orthorhombic WV₂IrO₈ in Imm2, #44, (010) facet, film 9.9 angstroms in thickness by PBEsol -> work function 5.23 eV
hexagonal Sc₂Ni₃Si in P6₃/mmc, #194, (10-10) facet, film 4.3 angstroms in thickness by HSE06 -> work function 3.48 eV